compound & system & theory & remark & surface binding energy of the solute relative to an interstitial site in bulk Rh, negative for binding, at the most stable site on either fracture surface [eV] \\
\hline
C segregated at the Σ7 (321)[-111] symmetric tilt grain boundary in fcc Rh & area per solute atom of 0.81 nm² & r²SCAN & not checked against measurements; the host has moments that may be an artifact & -1.13 \\